Simulation summary

(110)-oriented intermetallic TiTa8 surface (I4/mmm), 13.9 Å slab by GGA-PBEsol -> mean density of states in a window of roughly ±0.2 eV centred on EF 1.341 states/eV per atom
(010)-oriented La6GeTe5 surface (C2/m), 6.7 Å slab by GGA-PBEsol -> mean density of states in a window of roughly ±0.2 eV centred on EF 0.514 states/eV per atom